Simulation summary

α-cristobalite SiO2(101) with 4.9 single silanols per nm², reaction Ge-O-H* + TiCl4 → Ge-O-TiCl3* + HCl (next cycle's ligand exchange; following O-H* + GeCl4 → O-GeCl3* + HCl and then O-GeCl3* + H2O → O-GeCl2(OH)* + HCl and then O-GeCl2(OH)* + H2O → O-GeCl(OH)2* + HCl and then O-GeCl(OH)2* + H2O → O-Ge(OH)3* + HCl; the grafted Ge is bonded to one O of the surface), 1.63 nm² cell
functional: transition-state theory on RPBE//r2SCAN+rVV10
remark: r2SCAN+rVV10 missed its lab check on barriers
log10 of the rate of crossing the barrier in s⁻¹ (from the gas at 1 Torr, per free site, 100 °C): -9.9
log10 of the rate of crossing the barrier in s⁻¹ (from the gas at 1 Torr, per free site, 200 °C): -7.5
log10 of the rate of crossing the barrier in s⁻¹ (from the gas at 1 Torr, per free site, 300 °C): -5.8
log10 of the rate of crossing the barrier in s⁻¹ (from the gas at 1 Torr, per free site, 400 °C): -4.7